We ran transition-state theory on optB88-vdW//r2SCAN+rVV10 on the reaction Ru(tmm)(CO)3 → Ru(tmm)(CO)2* + CO (Ru(tmm)(CO)3 = tricarbonyl(trimethylenemethane)ruthenium) at a full inhibitor layer of pivalic acid (bound by tBuCOOH + OH* → C5H9O2* + H2O; 2.8 per nm²), less one molecule per cell, on a-SiO2 (4.1 OH/nm²) (1.45 nm² surface unit cell, gas-phase pressure of 10 Pa) (remark: not checked against measurements; one patch of a glass that a learned potential made; the slab has a lower form; with estimated vibrations) and found that its log10 of the rate constant from the adsorbed state in s⁻¹ at 250 °C is -5.6.